Computed values

[DFT-LDA] (11-20)-oriented trigonal Au1 Ni1 Pd1 Sn2 surface [No. 156], d_slab = 8.7 Å (remark: doubtful: it includes the strain energy of another functional's geometry): surface energy = 1.25 J/m2
[HSE12] (001)-oriented monoclinic Au5 Zn2 surface [No. 15], d_slab = 7.3 Å (remark: doubtful: it includes the strain energy of another functional's geometry): surface energy = 0.93 J/m2